Calculated properties

| Compound | Symmetry | Case | Method | Result |
|---|---|---|---|---|
| V2Mn3CoSi2 | R3m | neutral V-on-Co antisite, 32-atom cell | r2SCAN | average DOS within approximately ±0.4 eV of the Fermi level 0.421 states/eV per atom; electron spin polarization in an energy window around EF -56.23 %; total spin moment ms of the cell 3.899 μB; max. atomic spin moment ms 1.240 μB |
| Hf2TiSi2 | P4/mbm, No. 127 | - | SCAN+rVV10 | average DOS within approximately ±0.4 eV of the Fermi level 0.747 states/eV per atom |
| SrCaRu2O6 | Amm2, No. 38 | - | PBEsol | average DOS within approximately ±0.4 eV of the Fermi level 0.667 states/eV per atom |
| Sr2CaPt8Pd | C2/m, No. 12 | neutral platinum monovacancy (6-fold site), 36 atoms/cell | r2SCAN | average DOS within approximately ±0.4 eV of the Fermi level 0.556 states/eV per atom |